First-principles data

With optB88-vdW//r²SCAN+rVV10, we obtain for the reaction Ru(tmm)(CO)3 → Ru(tmm)(CO)2* + CO (Ru(tmm)(CO)3 = tricarbonyl(trimethylenemethane)ruthenium) at a full inhibitor layer of butylphosphonic acid (bound by BuPO3H2 + OH* → PC4H10O3* + H2O; 3.3 per nm²), less one molecule per cell, on amorphous HfO2 surface with an OH density of 6.7 nm⁻² (1.19 nm² cell) (remark: not checked against measurements; one patch of a glass that a learned potential made) a reaction energy (from the separated reactants to the adsorbed products) of 0.64 eV and a reaction energy (from the separated reactants to the separated products) of 0.80 eV.
With rev-vdW-DF2, we obtain for the reaction Al(CH2CHCH2)(C2H5)2* → Al(C2H5)2* + CH2CHCH2* on Al/Co-terminated CoAl(110) (remark: this method puts whole depositions too far uphill; a bond is so stretched that an adsorbate may be little more than its pieces) a reaction energy (each species adsorbed separately) of -0.16 eV.